crystal	symmetry	system	theory	remark	result
barium strontium zirconium oxide BaSrZr2O6	Pmm2	-0.5% [010] uniaxial strain	MACE-MPA-0 (machine-learned potential)	-	E(ε) − E(0) 0.293 meV per atom; longitudinal stress in uniaxial tension (+) or compression (−) -1.248 GPa
niobium molybdenum nitride NbMoN2	P-3m1	-3% [0001] uniaxial strain	PET-OMAD-S (machine-learned potential)	-	E(ε) − E(0) 17.90 meV per atom; longitudinal stress in uniaxial tension (+) or compression (−) -18.51 GPa
cadmium mercury zinc selenide CdHgZn2Se4	P3m1	under biaxial strain of +2% in the (11-20) plane	MACE-MPA-0 (machine-learned potential)	-	E(ε) − E(0) 5.368 meV per atom; average in-plane stress (tensile positive) 1.595 GPa
magnesium cadmium zinc oxide MgCdZn2O4	P3m1	+2% biaxial strain in (11-20), no Poisson relaxation	MACE-MPA-0 (machine-learned potential)	-	E(ε) − E(0) 8.092 meV per atom; average in-plane stress (tensile positive) 4.648 GPa
intermetallic Fe3Co2Ni	P2/m	under biaxial strain of -1% in the (100) plane	MACE-MPA-0 (machine-learned potential)	-	E(ε) − E(0) 2.822 meV per atom; average in-plane stress (tensile positive) -3.930 GPa
In2GeSiO7	Cm	under biaxial strain of +1.2% in the (010) plane	PBE	-	E(ε) − E(0) 1.948 meV per atom; average in-plane stress (tensile positive) 2.223 GPa
SmB5P	P4mm	+1.2% uniaxial strain along [001]	SevenNet-0 (machine-learned potential)	-	E(ε) − E(0) 0.135 meV per atom; longitudinal stress in uniaxial tension (+) or compression (−) 0.336 GPa
barium hafnium tin oxide Ba3HfSn2O9	P4/mmm	+0.5% [110] uniaxial strain	PET-MAD-S 1.6 (machine-learned potential)	-	E(ε) − E(0) 0.298 meV per atom; longitudinal stress in uniaxial tension (+) or compression (−) 1.282 GPa
magnesium lead oxide MgPbO2	-	freestanding sheet, both in-plane lattice constants changed by -1.5%	RPBE	-	E(ε) − E(0) 5.196 meV per atom; mean normal membrane stress (tension positive) -1.347 N/m
WMoS2Se2	P3m1	+1% biaxial strain in (0001), no Poisson relaxation	PET-OMat-S+D3(BJ) (machine-learned potential)	-	E(ε) − E(0) 2.864 meV per atom; average in-plane stress (tensile positive) 2.425 GPa
TaNbN2	P-6	+3% uniaxial strain along [0001], other dimensions held	PET-OMAD-S (machine-learned potential)	-	E(ε) − E(0) 17.59 meV per atom; longitudinal stress in uniaxial tension (+) or compression (−) 16.21 GPa
HfMn3Fe3SiGe5	P2	+0.8% biaxial strain in the (100) plane	MACE-MPA-0 (machine-learned potential)	-	E(ε) − E(0) 1.532 meV per atom; average in-plane stress (tensile positive) 2.191 GPa
molybdenum palladium nickel germanide MoPd2NiGe2	P-4m2	under biaxial strain of -1.6% in the (100) plane	MACE-MPA-0 (machine-learned potential)	-	E(ε) − E(0) 2.916 meV per atom; average in-plane stress (tensile positive) -2.060 GPa
SnGe9Si6	P3m1	uniaxial ε_[0001] = +1%, ε⊥ = 0	PET-MAD-S 1.6 (machine-learned potential)	-	E(ε) − E(0) 1.209 meV per atom; longitudinal stress in uniaxial tension (+) or compression (−) 1.594 GPa
W2Mo2SSe7	Pm	+4.5% biaxial strain in the (001) plane, other dimensions held	PET-OMat-S+D3(BJ) (machine-learned potential)	-	E(ε) − E(0) 52.73 meV per atom; average in-plane stress (tensile positive) 8.828 GPa
potassium tantalum niobium oxide K3Ta2NbO9	P4/mmm	under biaxial strain of -1% in the (110) plane	PBEsol	-	E(ε) − E(0) 3.316 meV per atom; average in-plane stress (tensile positive) -4.093 GPa
Ga4PAsSb2	Cm	under biaxial strain of -1% in the (001) plane	PBE	-	E(ε) − E(0) 1.940 meV per atom; average in-plane stress (tensile positive) -1.102 GPa
GeSi5N8	I-4	+2.25% biaxial strain in the (100) plane, other dimensions held	PBE	-	E(ε) − E(0) 16.09 meV per atom; average in-plane stress (tensile positive) 11.19 GPa
gamma-Cu5Zn8	-	under biaxial strain of -1% in the (001) plane	PBE	-	E(ε) − E(0) 1.842 meV per atom; average in-plane stress (tensile positive) -1.950 GPa
carborundum (SiC)	I-4m2	under biaxial strain of +1% in the (001) plane	PBEsol	doubtful	E(ε) − E(0) 1.958 meV per atom
Al3SbAs2	P3m1	shear strain of +6.75% between the [11-20] and [1-100] directions	PET-OMat-S (machine-learned potential)	-	E(ε) − E(0) 13.61 meV per atom; shear stress 2.484 GPa
barium strontium titanium oxide Ba2SrTi3O9	Cmm2	-3.6% biaxial strain in (010), no Poisson relaxation	PET-OMat-S (machine-learned potential)	doubtful: the cell's symmetry or starting geometry may have kept it from a lower structure	E(ε) − E(0) 34.27 meV per atom; average in-plane stress (tensile positive) -11.04 GPa
W3GeSi5	Cm	shear strain of +4.5% between the [001] and [010] directions	PBE	-	E(ε) − E(0) 17.39 meV per atom; shear stress 8.784 GPa
ferroelectric orthorhombic hafnium dioxide	-	+1.6% [100] uniaxial strain	PET-OMat-S (machine-learned potential)	-	E(ε) − E(0) 2.486 meV per atom; longitudinal stress in uniaxial tension (+) or compression (−) 4.274 GPa